Computed values

Task: estimate the DFT (r2SCAN) result for BiPt2O4 (space group I41/a) (remark: metallic, and in good metals electrons carry most of the heat).
Answer: B/G ratio 3.35, compressional wave velocity 4.33 km s⁻¹, shear sound velocity 2.00 km s⁻¹, average acoustic velocity 2.25 km s⁻¹, ΘD 287 K and lower limit of lattice thermal conductivity 0.85 W/(m K)

Q: What does DFT (r2SCAN) give for O8SrTiV2 (space group P-3m1, no. 164)?
A: The B/G ratio is 2.40, the compressional wave velocity is 6.11 km s⁻¹, the shear sound velocity is 3.16 km s⁻¹, the average acoustic velocity is 3.54 km s⁻¹, the ΘD is 431 K and the lower limit of lattice thermal conductivity is 1.2 W/(m K).